First-principles data

| Compound | Case | Functional | Remark | log10 of the net rate per site in s⁻¹ at 150 °C, ignoring competing reactions | log10 of the net rate per site in s⁻¹ at 250 °C, ignoring competing reactions | log10 of the net rate per site in s⁻¹ at 350 °C, ignoring competing reactions |
|---|---|---|---|---|---|---|
| amorphous SiO2 with 4.1 OH per nm² | reaction O-H* + Ru(acac)2(CO)2 → O-Ru(acac)(CO)2* + Hacac (Ru(acac)2(CO)2 = bis(acetylacetonato)dicarbonylruthenium) at a full inhibitor layer of (dimethylamino)trimethylsilane (bound by SiMe3(NMe2) + H* → SiC3H9* + C2H7N; 2.8 per nm²), less one molecule per cell,, 1.45 nm² cell, gas at 10 Pa | transition-state theory on optB88-vdW//r2SCAN+rVV10 | not checked against measurements; crowded by its periodic images; from a constrained structure, not a true saddle; one patch of a glass that a learned potential made; the slab has a lower form; the top may be a constrained point on the way into the layer; with estimated vibrations | -10.3 | -9.1 | -8.2 |